Computed values

crystal, symmetry, system, functional, remark, result
Ga₃BN₂P₂, #156, -, PBEsol, -, θD from the mean sound velocity 553.0 K
MoWNb2S4Se4, Pmm2, -, HSE06+D3(BJ), -, atomic volume 19 Å^3/atom
Pt₅Co, #189, -, HSE06, -, calculated energy gap 0.0 eV
InZn₂Ti₃, #123, -, HSE06, -, lowest Γ-point phonon frequency excluding acoustic modes (imaginary reported as negative) 84.86 cm-1
ScBa₂O₃, #71, under uniaxial strain of +1.5% in the [001] direction, r2SCAN+SOC, -, density of states within about 0.2 eV of the Fermi energy 0.121 states/eV per atom; total energy per atom referenced to zero strain 1.606 meV per atom; axial stress under uniaxial loading (tensile positive) 1.816 GPa
Pt₃Pd₃La₄Y₂, #139, -, PET-MAD-S 1.6 (machine-learned potential), -, polycrystalline shear modulus in the Voigt-Reuss-Hill approximation 16.96 GPa; aggregate Young's modulus Y (VRH) 47.79 GPa; stiffness matrix element C11 112.3 GPa; stiffness matrix element C12 82.87 GPa; stiffness matrix element C13 67.19 GPa; stiffness matrix element C33 127.4 GPa
Ca3Al2As4, C2/c, -, MGGAC, -, calculated energy gap 1.9 eV
Al2TeS, R3m, -, LDA, -, density of states within about 0.2 eV of the Fermi energy 0.276 states/eV per atom; mean magnitude of the group velocity on the Fermi surface 6.809 10⁵ m/s
Hf2NbC2, R-3m, -, r2SCAN, -, atomic volume 14 Å^3/atom
AlTaO4, F-43m, on the lattice of AlVO4, r2SCAN, without LO-TO splitting, maximum zone-center phonon frequency (no LO-TO splitting) 1249 cm-1
YAu2Al2, I4/mmm, -, MS-B86bl, -, ΔEf -0.8 eV per atom
CuAl3Sb2Te2, P-4m2, -, PBEsol, -, lowest Γ-point phonon frequency excluding acoustic modes (imaginary reported as negative) 47.37 cm-1